First-principles data

- Cu2O(100) with 5.6 bridging OH per nm² (a model of copper's native oxide), reaction Mo(MeCp)(CO)2(NO) → C8H6MoNO3* + H* (by C-H scission; Mo(MeCp)(CO)2(NO) = dicarbonyl(methylcyclopentadienyl)(nitrosyl)molybdenum), 1.43 nm² cell, gas at 10 Pa: transition-state theory on optB88-vdW//r²SCAN+rVV10 (remark: r2SCAN+rVV10 missed its lab check on sticking probabilities; a by-product's leaving isn't counted; a lower path may exist; the product can fall back, so it assumes a further step that takes 1 s; with estimated vibrations) log₁₀ of the net reaction rate per surface site (s⁻¹) at 150 °C, side reactions ignored -12.9, log₁₀ of the net reaction rate per surface site (s⁻¹) at 250 °C, side reactions ignored -13.3, log₁₀ of the net reaction rate per surface site (s⁻¹) at 350 °C, side reactions ignored -13.5, log₁₀ of the net reaction rate per surface site (s⁻¹) at 450 °C, side reactions ignored -13.7
- Al₃Ni₂ (No. 164), C interstitial migration, in the fastest direction, within the (001) plane, under 1 bar each of CH4 and H2, as if the solution stayed dilute and no compound formed: PBEsol + harmonic transition-state theory on rescaled r²SCAN geometries and vibrations (remark: not checked against measurements) base-10 logarithm of the permeability in atoms per meter per second at 100 °C -29.0, base-10 logarithm of the permeability in atoms per meter per second at 400 °C -3.7, base-10 logarithm of the permeability in atoms per meter per second at 800 °C 8.3